CCHCHCC(CHC)CHO* → CCHCCHO* + CCHCHC* on Ru(10-15) by rev-vdW-DF2 (remark: this method missed its lab check) => activation barrier from the adsorbed reactant 0.55 eV
SiClOC(CH₃)(CHC(CH₃)(O))* → SiOC(CH₃)(CHC(CH₃)(O))* + Cl* on Co/Si-terminated CoSi(100) by RPBE//rev-vdW-DF2 (remark: a lower path, on which other bonds change too, may exist) => activation barrier from the adsorbed reactant 0.52 eV
reaction B2* → 2 B* on Si-terminated TaSi₂(10-12) by optB88-vdW//rev-vdW-DF2 (remark: the same calculation in rev-vdW-DF2 missed its lab check; the surface itself rearranges; a lower path, on which other bonds change too, may exist) => activation barrier from the adsorbed reactant 0.95 eV
dissociation of Rh(CH₃C(O)CC(CH₃)O)(CO)₂* into Rh(CO)₂* and CH₃C(O)CC(CH₃)O* on Al/Rh-terminated RhAl(110) by RPBE//rev-vdW-DF2 => activation barrier from the adsorbed reactant 0.06 eV
the reaction CCHCHCHC* → CHCHC* + CHC* on Al-terminated γ-TiAl(110) by r²SCAN+rVV10//rev-vdW-DF2 (remark: the same calculation in rev-vdW-DF2 missed its lab check; a much lower path may exist; the slab's lower magnetic state isn't used) => activation barrier from the adsorbed reactant 1.50 eV
reaction RuO₂* → RuO* + O* on Ru/Si-terminated CsCl-type RuSi(110) by rev-vdW-DF2 (remark: this method missed its lab check; the surface itself rearranges; the barrier may be too low, as DFT didn't follow the whole path; the barrier may be far too high, as the path may not begin at the reactant's lowest pose) => activation barrier from the adsorbed reactant 1.41 eV
bond-breaking step that turns adsorbed CH₂C(O)CHCCH into adsorbed CH₂CCHCCH plus oxygen adatom on Al/Ir-terminated IrAl(110) by rev-vdW-DF2 (remark: this method missed its lab check) => activation barrier from the adsorbed reactant 1.38 eV
the reaction SiF2* → SiF* + F* on Si-terminated C54-TiSi2(111) precovered with 17.6 Si per nm², 1.36 nm² cell by r²SCAN+rVV10//rev-vdW-DF2 (remark: the same calculation in rev-vdW-DF2 missed its lab check on clean surfaces' barriers; the surface itself rearranges; the layer rearranges into a lower form than its reference; the layer has a lower arrangement that the search missed; the barrier may be far too high, as the path may not begin at the reactant's lowest pose; the search may have missed a lower arrangement of the layer) => activation barrier from the adsorbed reactant 1.55 eV, reverse activation barrier from the separately adsorbed products 1.33 eV